rock-salt MnO (space group Fm-3m, no. 225) by r²SCAN+U => net moment 0.00 μB/atom
AlAs by HSE06+D3 => net moment 0.00 μB/atom
Ca5Pt2Sn (space group I4/mcm, no. 140) by DFT (r2SCAN) => net moment 0.00 μB/atom
YAsO3 (space group P21/c, no. 14) by r²SCAN+rVV10 => net moment 0.00 μB/atom
TmCu2Si2 (space group I4/mmm) by DFT (r2SCAN) (remark: 4f moments left out) => net moment 0.00 μB/atom
K2LiP (space group P63/mmc, no. 194) by r²SCAN+rVV10 => net moment 0.00 μB/atom
WS3 (space group P21/m, no. 11) by r²SCAN+rVV10 => net moment 0.00 μB/atom
Y3InO6 (space group Ia-3, no. 206) by DFT (r2SCAN) => net moment 0.00 μB/atom